Calculated properties

LaMnRuGe2 in I-4m2 was studied in r2SCAN meta-GGA, where its imaginary part of the dielectric constant due to interband transitions at 0.5 eV equals 9.7, its imaginary part of the dielectric constant due to interband transitions at 0.75 eV equals 18, its imaginary part of the dielectric constant due to interband transitions at 1 eV equals 29, its imaginary part of the dielectric constant due to interband transitions at 1.25 eV equals 23, its imaginary part of the dielectric constant due to interband transitions at 1.5 eV equals 20 and its imaginary part of the dielectric constant due to interband transitions at 2 eV equals 18.

Within r2SCAN meta-GGA, In8Ga2Bi in C2/m is found to have an imaginary part of the dielectric constant due to interband transitions at 3 eV of 7.2 and an imaginary part of the dielectric constant due to interband transitions at 5 eV of 1.5.

MgGaSn in P-1 was studied in r2SCAN meta-GGA, where its imaginary part of the dielectric constant due to interband transitions at 3 eV equals 15 and its imaginary part of the dielectric constant due to interband transitions at 5 eV equals 3.4.

Sc5SeS4 in Immm was studied in r2SCAN meta-GGA, where its imaginary part of the dielectric constant due to interband transitions at 0.5 eV equals 20, its imaginary part of the dielectric constant due to interband transitions at 0.75 eV equals 6.0, its imaginary part of the dielectric constant due to interband transitions at 1 eV equals 3.6, its imaginary part of the dielectric constant due to interband transitions at 1.25 eV equals 2.6, its imaginary part of the dielectric constant due to interband transitions at 1.5 eV equals 2.2 and its imaginary part of the dielectric constant due to interband transitions at 2 eV equals 2.0.

KPd2Bi2 in C2/m was studied in r²SCAN+rVV10, where its imaginary part of the dielectric constant due to interband transitions at 3 eV equals 6.9 and its imaginary part of the dielectric constant due to interband transitions at 5 eV equals 7.3.

Cr4AlSi in P4/mmm was studied in r2SCAN meta-GGA, where its imaginary part of the dielectric constant due to interband transitions at 3 eV equals 23 and its imaginary part of the dielectric constant due to interband transitions at 5 eV equals 10.

Within r2SCAN meta-GGA, Ta2VB4 in Immm is found to have an imaginary part of the dielectric constant due to interband transitions at 0.5 eV of 50, an imaginary part of the dielectric constant due to interband transitions at 0.75 eV of 30, an imaginary part of the dielectric constant due to interband transitions at 1 eV of 28, an imaginary part of the dielectric constant due to interband transitions at 1.25 eV of 27, an imaginary part of the dielectric constant due to interband transitions at 1.5 eV of 20 and an imaginary part of the dielectric constant due to interband transitions at 2 eV of 19.

Hf6AuSb2 in P-62m was studied in r2SCAN meta-GGA, where its imaginary part of the dielectric constant due to interband transitions at 3 eV equals 13 and its imaginary part of the dielectric constant due to interband transitions at 5 eV equals 9.9.

Zr10Ga6N in P-31m was studied in r2SCAN meta-GGA, where its imaginary part of the dielectric constant due to interband transitions at 3 eV equals 14 and its imaginary part of the dielectric constant due to interband transitions at 5 eV equals 9.6.

Sc3Hf2ZrN6 in C2/m was studied in r2SCAN meta-GGA, where its imaginary part of the dielectric constant due to interband transitions at 3 eV equals 1.8 and its imaginary part of the dielectric constant due to interband transitions at 5 eV equals 5.1.

Within r2SCAN meta-GGA, MgNi5Al4 in P4/mmm is found to have an imaginary part of the dielectric constant due to interband transitions at 0.5 eV of 47, an imaginary part of the dielectric constant due to interband transitions at 0.75 eV of 17, an imaginary part of the dielectric constant due to interband transitions at 1 eV of 9.2, an imaginary part of the dielectric constant due to interband transitions at 1.25 eV of 8.1, an imaginary part of the dielectric constant due to interband transitions at 1.5 eV of 7.4 and an imaginary part of the dielectric constant due to interband transitions at 2 eV of 7.8.

PdPt3Ge2 in Pmc21 was studied in r2SCAN meta-GGA, where its imaginary part of the dielectric constant due to interband transitions at 3 eV equals 14 and its imaginary part of the dielectric constant due to interband transitions at 5 eV equals 9.0.

Within r2SCAN meta-GGA, Cu3ZrSe4 in Amm2 is found to have an imaginary part of the dielectric constant due to interband transitions at 3 eV of 5.4 and an imaginary part of the dielectric constant due to interband transitions at 5 eV of 6.2.

Sr2CaPd3Bi4 in P-4m2 was studied in r²SCAN+rVV10, where its imaginary part of the dielectric constant due to interband transitions at 0.5 eV equals 63, its imaginary part of the dielectric constant due to interband transitions at 0.75 eV equals 37, its imaginary part of the dielectric constant due to interband transitions at 1 eV equals 19, its imaginary part of the dielectric constant due to interband transitions at 1.25 eV equals 13, its imaginary part of the dielectric constant due to interband transitions at 1.5 eV equals 8.9 and its imaginary part of the dielectric constant due to interband transitions at 2 eV equals 9.1.

SrPd3Ge2 in Imma was studied in r2SCAN meta-GGA, where its imaginary part of the dielectric constant due to interband transitions at 0.5 eV equals 59, its imaginary part of the dielectric constant due to interband transitions at 0.75 eV equals 38, its imaginary part of the dielectric constant due to interband transitions at 1 eV equals 26, its imaginary part of the dielectric constant due to interband transitions at 1.25 eV equals 22, its imaginary part of the dielectric constant due to interband transitions at 1.5 eV equals 13 and its imaginary part of the dielectric constant due to interband transitions at 2 eV equals 17.

Within r2SCAN meta-GGA, LaNi3Pd2 in P6/mmm is found to have an imaginary part of the dielectric constant due to interband transitions at 0.5 eV of 44, an imaginary part of the dielectric constant due to interband transitions at 0.75 eV of 30, an imaginary part of the dielectric constant due to interband transitions at 1 eV of 37, an imaginary part of the dielectric constant due to interband transitions at 1.25 eV of 34, an imaginary part of the dielectric constant due to interband transitions at 1.5 eV of 31 and an imaginary part of the dielectric constant due to interband transitions at 2 eV of 22.

LaAuSb in P3m1 was studied in r²SCAN+rVV10, where its imaginary part of the dielectric constant due to interband transitions at 0.5 eV equals 0.00, its imaginary part of the dielectric constant due to interband transitions at 0.75 eV equals 0.47, its imaginary part of the dielectric constant due to interband transitions at 1 eV equals 13, its imaginary part of the dielectric constant due to interband transitions at 1.25 eV equals 15, its imaginary part of the dielectric constant due to interband transitions at 1.5 eV equals 20 and its imaginary part of the dielectric constant due to interband transitions at 2 eV equals 18.

Within r2SCAN meta-GGA, Hf6RuSn2 in P-62m is found to have an imaginary part of the dielectric constant due to interband transitions at 3 eV of 15 and an imaginary part of the dielectric constant due to interband transitions at 5 eV of 11.

Ca5Ag2N2 in C2/m was studied in r²SCAN+rVV10, where its imaginary part of the dielectric constant due to interband transitions at 0.5 eV equals 26, its imaginary part of the dielectric constant due to interband transitions at 0.75 eV equals 11, its imaginary part of the dielectric constant due to interband transitions at 1 eV equals 11, its imaginary part of the dielectric constant due to interband transitions at 1.25 eV equals 11, its imaginary part of the dielectric constant due to interband transitions at 1.5 eV equals 11 and its imaginary part of the dielectric constant due to interband transitions at 2 eV equals 12.

Within r2SCAN meta-GGA, Ca3Pd4Ga7 in C2/m is found to have an imaginary part of the dielectric constant due to interband transitions at 3 eV of 8.0 and an imaginary part of the dielectric constant due to interband transitions at 5 eV of 5.3.

La2Ta2O5Se2 in I4/mmm was studied in r2SCAN meta-GGA, where its imaginary part of the dielectric constant due to interband transitions at 3 eV equals 0.72 and its imaginary part of the dielectric constant due to interband transitions at 5 eV equals 4.9.

CaTiIr2Ga in I-4m2 was studied in r2SCAN meta-GGA, where its imaginary part of the dielectric constant due to interband transitions at 3 eV equals 13 and its imaginary part of the dielectric constant due to interband transitions at 5 eV equals 8.4.

Within r2SCAN meta-GGA, Sc3Rh2Ga3Ge in P-62m is found to have an imaginary part of the dielectric constant due to interband transitions at 3 eV of 16 and an imaginary part of the dielectric constant due to interband transitions at 5 eV of 8.2.

Pd8BiTe2 in C2/m was studied in r2SCAN meta-GGA, where its imaginary part of the dielectric constant due to interband transitions at 3 eV equals 12 and its imaginary part of the dielectric constant due to interband transitions at 5 eV equals 6.0.